- low-density non-crystalline InGaZnO4 (mass density 5.53 g/cm³), Ga atom (bonded to 4 O; to 5 O without the defect; 2.50 Å from the defect) at an O vacancy (charge +2; the missing O was bonded to 2 In and 2 Ga; nearest metals In at 2.3 Å, Ga at 2.5 Å, In at 2.6 Å, Ga at 3.0 Å and Ga at 3.3 Å): HSE06 on r2SCAN geometries (remark: such values missed their lab check; a learned potential made the glass) quadrupole coupling C_Q of ⁷¹Ga -23.1 MHz